When Ag(In) in c-indium sesquioxide (charge -1, spin 1/2, on the In site with 6 O at a mean 2.19 Å, about C2 symmetry, nucleus: In with 6 O at 2.15 to 2.19 Å, 3.75 Å from the atom with the most spin, mean of 2 alike) is calculated with r2SCAN on HSE06 geometries (remark: the isotropic part lacks core polarization), the isotropic hyperfine coupling constant a_iso for ¹¹⁵In is -11.2 MHz and the b(¹¹⁵In) (A∥ = a + 2b) is 1.66 MHz.